Relaxed structures from a DFT study of a free-standing (100) film of 8 cation layers cut from tetragonal (P42/nmc) HfO2; indexed on a 3.6 × 3.6 × 5.2 Å cell, with 1 × (3 O replaced by 2 N) on each face per 37 Å² cell

They can include metastable forms, forms that only their symmetry keeps from distorting, and reference structures, such as a clean host or a free molecule. Many lattices were held, and may come from another functional. Learned potentials proposed many of the starting structures, and made any amorphous part.

A film (16 Hf, 4 N and 26 O atoms), relaxed in r2SCAN+rVV10:
46
Lattice="5.1571 0 0 0 7.1306 0 0 0 27.5" pbc="T T F"
O 3.553 1.972 6.984
O 1.104 2.081 6.996
N 1.489 5.572 7.277
Hf 2.301 0.354 7.434
Hf 2.301 3.696 7.49
O 4.121 4.099 8.255
Hf 4.855 1.995 8.528
N 3.859 7.122 8.757
Hf 0.168 5.607 9.019
O 1.222 0.548 9.091
O 1.333 3.548 9.262
O 3.699 2.23 10.192
Hf 2.814 0.236 10.608
O 3.947 5.211 10.787
O 1.392 5.713 10.78
Hf 2.509 3.663 11.052
O 1.61 1.743 11.482
O 4.204 0.317 12.072
Hf 5.099 5.504 12.495
O 3.94 3.332 12.698
O 1.348 3.952 12.78
Hf 0.227 1.782 12.941
O 1.156 6.942 13.368
O 3.728 5.539 13.98
Hf 2.807 3.609 14.458
O 3.941 1.462 14.612
O 1.383 2.06 14.66
Hf 2.561 7.016 14.818
O 1.664 5.087 15.375
O 4.198 3.6 15.94
Hf 5.131 1.703 16.374
O 4.113 6.761 16.449
O 1.553 0.272 16.608
Hf 0.194 5.068 16.809
O 1.196 3.155 17.262
N 4.059 1.641 18.219
Hf 2.832 6.919 18.17
N 3.749 4.945 18.4
O 1.176 5.582 18.569
Hf 2.569 3.184 18.803
O 1.751 1.127 19.316
Hf 5.078 1.633 19.979
Hf 4.944 4.989 19.994
O 1.135 3.44 20.208
O 3.848 3.235 20.502
O 4.488 6.896 20.516
